Simulation summary

With r2SCAN meta-GGA, we obtain for TiMoGa (I4/mmm) an average Ti Bader charge of 1.28 e, an average Mo Bader charge of -0.13 e and an average Ga Bader charge of -1.16 e.